First-principles data

## ordered Hg₀.₇₅Cd₀.₂₅Se₀.₃₇₅S₀.₁₂₅Te₀.₅ (space group Pm, no. 6)
r2SCAN results
calculated bandgap: 0.0 eV

## Ba₂AgSbO₆ (1 0 0) surface (space group I4/m, no. 87), 11.2 Å film
MS0 results
calculated Eg (direct): 0.793 eV

## Ru₄FeGa₅ (1 1 0) surface (space group P4/mmm, no. 123), 4.2 Å film
HSE06 results
density of states within about 0.2 eV of the Fermi energy: 0.446 states/eV per atom
maximum site-projected spin moment: 3.150 Bohr magnetons

## MgAgSn (space group F-43m)
r2SCAN-L results
density of states within about 0.2 eV of the Fermi energy: 0.365 states/eV per atom
average vF: 9.674 10⁵ m/s

## fcc copper, Co at a substitutional site (Co_Cu), 6.25% Co
PBEsol+DMFT results
long-time d-shell moment in the paramagnet (maximum over sites): 1.084 Bohr magnetons
largest instantaneous d-shell magnetic moment: 1.617 Bohr magnetons

## delafossite silver aluminate (space group R3̄m, no. 166), Nb at the Al position (Nb_Al), 1 in 13
r2SCAN+SOC results
substitutional energy: 3.3 eV

## ditungsten boride (space group I4/mcm, no. 140), Nb at the W position (Nb_W), 1 in 16
HSE06 results
density of states within about 0.4 eV of the Fermi energy: 0.406 states/eV per atom

## Ba₂AuCuAs₂ (112̄0) surface (space group P6̄m2, no. 187), 8.8 Å film
HSE06 results
E_vac − E_CBM: 2.5 eV